First-principles data

| compound | space group | system | observed | method | remark | electron effective mass [m0] |
|---|---|---|---|---|---|---|
| C₁₀H₁₀Cl₄N₂Pt | C2/m | under 1.5 GPa pressure | - | HSE06+D3(BJ) | - | 2.18 |
| Cs2AlInC4O12 | P-1 | - | - | rMS-RPBEl | doubtful | 1.20 |
| SnS2O8 | C2/m | - | - | LDA | - | 0.82 |
| AlGeS₃ | P3̄1m | - | - | rev-vdW-DF2 | doubtful | 0.43 |
| YAgSe₂ | C2/m | biaxially strained by +3% in the (100) plane | - | r2SCAN | doubtful | 0.37 |
| manganese diiodide | C2/m | - | - | r2SCAN+D3(BJ) | doubtful | 1.28 |
| Pb₃SnHf₂O₉ | P4/mmm | under 1.5 GPa pressure | - | PBEsol | doubtful | 0.27 |
| ScBi₃Al₂O₉ | C2/m | - | - | HSE06 | doubtful | 0.28 |
| C5N4 | R3c | - | - | HSE06+D3 | doubtful | 2.74 |
| AgGaP₂SeS₅ | P1 | - | - | r2SCAN+D3(BJ) | - | 0.35 |
| magnesium orthostannate | C2/m | -0.75% [100] uniaxial strain | - | LDA | - | 0.29 |
| R-phase bismuth iron oxide | - | - | - | r2SCAN | doubtful: two programs disagree under PBEsol | 3.77 |
| AgHgS | Ima2 | - | - | PBEsol+D3(BJ) | - | 0.43 |
| GeSi5 | P2/c | +1% biaxial strain in the (001) plane | - | MS2 | - | 0.29 |
| NaAg₃HfTe₄ | P4̄3m | - | - | r2SCAN | - | 2.49 |
| Ge3H12AlN | R3m | - | - | mTASK | - | 0.85 |
| β-tridymite silicon(IV) oxide | P6₃/mmc | shear strain of +1.5% between the [112̄0] and [0001] directions | SiO2 (amorphous): electron mass = 0.5 m_e (film, tunnelling effective mass, thermally grown thin oxide, Fowler-Nordheim tunnelling) | PBEsol+D3 | - | 2.31 |
| CuGaC4N4 | P-43m | - | - | HSE06 | - | 2.24 |
| SnGeSTe | Pm | -3% [010] uniaxial strain | - | vdW-DF-C09 | doubtful: the gap is so narrow that the bands may be inverted | 0.28 |
| La₂Hf₂O₅Se₂ | I4/mmm | biaxially strained by -1.5% in the (001) plane | - | r2SCAN | - | 0.56 |
| Li₂HAsS₄ | P1 | - | - | PBEsol | doubtful | 1.03 |
| BeMgO₂ | I4̄2d | - | - | r2SCAN | - | 0.42 |
| Ba₂PbTe₃ | P3̄m1 | (0001) plane strained biaxially by +2%, remaining dimensions unchanged | - | HSE06 | - | 0.28 |
| In₂Al₂STe₃ | P3m1 | biaxially strained by +2% in the (0001) plane | - | r2SCAN+D3(BJ) | - | 0.18 |
| Cs₂NaGaBr₆ | Fm3̄m | - | - | PBEsol | - | 0.31 |
| 51R-carborundum | - | +2.4% [0001] uniaxial strain | unstrained SiC (phase not stated): electron mass = 0.6 m_e | GFN1-xTB (tight binding) | - | 0.60 |
| Al2Se3 | Pna21 | -1.6% uniaxial strain along [100] | - | PBEsol | doubtful | 0.41 |
| Na₂CaBr₄ | I4/mmm | - | - | rMS-RPBEl | - | 0.45 |
| BaSrAl₂F₁₀ | Imm2 | - | - | r2SCAN | - | 0.56 |
| cubic BAs | F-43m | - | - | PBEsol | - | 0.29 |
| C₃H₉ClPb | P2₁/m | - | - | r2SCAN+rVV10+SOC | - | 0.67 |
| RuAgF6 | R-3 | +1.2% uniaxial strain along [0001] | - | r2SCAN | doubtful | 1.97 |